## zinc blende ZnSe in F-43m, (001) plane strained biaxially by +0.8%
DFT (PBE) results
energy relative to the unstrained cell: 0.546 meV/atom

## zinc-blende InP in F-43m, +2.4% uniaxial strain along [110]
PET-MAD-S 1.6 (machine-learned potential) results
energy relative to the unstrained cell: 3.305 meV/atom
uniaxial stress, positive in tension: 1.831 GPa

## zinc-blende CdSe in F-43m, +1.6% biaxial strain in the (001) plane
DFT (PBEsol) results
energy relative to the unstrained cell: 1.687 meV/atom
mean in-plane stress, positive in tension: 0.659 GPa

## face-centered cubic gold, (001) plane strained biaxially by -2%
PW91 results
remark: doubtful
energy relative to the unstrained cell: 2.449 meV/atom